Simulation summary

PbGe3SSe3 in Cm (-2.25% uniaxial strain along [010], other dimensions held) was studied in MACE-MPA-0 (machine-learned potential), where its energy difference ΔE with respect to the unstrained lattice equals 3.030 meV per atom and its longitudinal stress in uniaxial tension (+) or compression (−) equals -1.774 GPa. Within hybrid DFT (HSE06), Ti3Te4 in R-3, rhombohedral (under biaxial strain of -2% in the (0001) plane) is found to have an energy difference ΔE with respect to the unstrained lattice of 2.567 meV per atom and an avg. in-plane stress (+ = tension) of -0.826 GPa. NiFe7 in Cmmm, orthorhombic (under biaxial strain of +2.4% in the (001) plane) was studied in EAM (force field), where its energy difference ΔE with respect to the unstrained lattice equals 14.57 meV per atom and its avg. in-plane stress (+ = tension) equals 8.117 GPa. chalcopyrite SnCdAs2 in I-42d, tetragonal (uniaxially strained by -1% along [100]) was studied in MACE-MPA-0 (machine-learned potential), where its energy difference ΔE with respect to the unstrained lattice equals 0.235 meV per atom and its longitudinal stress in uniaxial tension (+) or compression (−) equals -0.252 GPa. InPdF6 in P-1, triclinic (uniaxially strained by +1.2% along [100]) was studied in DFT (r2SCAN), where its energy difference ΔE with respect to the unstrained lattice equals -0.098 meV per atom and its longitudinal stress in uniaxial tension (+) or compression (−) equals 0.317 GPa. LaAlS3 in R-3c (+1.5% uniaxial strain along [1-100]) was studied in PET-MAD-S 1.6 (machine-learned potential), where its energy difference ΔE with respect to the unstrained lattice equals 0.940 meV per atom and its longitudinal stress in uniaxial tension (+) or compression (−) equals 1.643 GPa. Within MACE-MPA-0 (machine-learned potential), LuYTl6 in P4/mmm (+1.5% shear strain between [100] and [001]) is found to have an energy difference ΔE with respect to the unstrained lattice of 0.472 meV per atom and a τ of 0.376 GPa. Within DFT-PBEsol, BaKP in F-43m, cubic (under biaxial strain of +1.2% in the (110) plane) is found to have an energy difference ΔE with respect to the unstrained lattice of 1.174 meV per atom and an avg. in-plane stress (+ = tension) of 0.518 GPa. Within PET-MAD-S 1.6 (machine-learned potential), Zr3Co4Si4 in Immm (-2.4% biaxial strain in the (001) plane, other dimensions held) is found to have an energy difference ΔE with respect to the unstrained lattice of 21.44 meV per atom and an avg. in-plane stress (+ = tension) of -10.89 GPa. ScInSi2O7 in Imma (-1% biaxial strain in the (001) plane) was studied in PET-MAD-S 1.6 (machine-learned potential), where its energy difference ΔE with respect to the unstrained lattice equals 3.249 meV per atom and its avg. in-plane stress (+ = tension) equals -5.672 GPa. Li2CaAg2P2 in R-3m (-0.8% biaxial strain in the (10-10) plane) was studied in PET-MAD-S 1.6 (machine-learned potential), where its energy difference ΔE with respect to the unstrained lattice equals 0.818 meV per atom and its avg. in-plane stress (+ = tension) equals -0.920 GPa. Ga2ZnCu2S5 in Cm, monoclinic (under biaxial strain of +2.4% in the (010) plane) was studied in DFT (r2SCAN) (remark: doubtful), where its energy difference ΔE with respect to the unstrained lattice equals 10.22 meV per atom. Within SevenNet-l3i5 (machine-learned potential), YGe3 in Cmcm, orthorhombic (under biaxial strain of +2% in the (100) plane) is found to have an energy difference ΔE with respect to the unstrained lattice of 5.478 meV per atom and an avg. in-plane stress (+ = tension) of 2.049 GPa. Within EAM (force field), NiPtCoFe in Pmmm, orthorhombic (uniaxially strained by +1% along [010]) is found to have an energy difference ΔE with respect to the unstrained lattice of 0.265 meV per atom and a longitudinal stress in uniaxial tension (+) or compression (−) of 0.733 GPa. Within SevenNet-0 (machine-learned potential), Ni2PdRuB2 in Fmm2, orthorhombic (under biaxial strain of -2.4% in the (010) plane) is found to have an energy difference ΔE with respect to the unstrained lattice of 9.733 meV per atom and an avg. in-plane stress (+ = tension) of -6.369 GPa. InGa3Al2N6 in R3 (-1% biaxial strain in the (11-20) plane) was studied in PET-OMat-S (machine-learned potential), where its energy difference ΔE with respect to the unstrained lattice equals 2.546 meV per atom and its avg. in-plane stress (+ = tension) equals -3.459 GPa.